With hybrid DFT (HSE06), we obtain for N<sub>4</sub>O<sub>2</sub>TiZr<sub>3</sub> (space group Cm) (remark: doubtful: the cell and its end members may not have kept one structure) a ΔE<sub>mix</sub> vs. C2/m Ti<sub>2</sub>N<sub>2</sub>O and C2/m Zr<sub>2</sub>N<sub>2</sub>O of 1.737 meV per atom.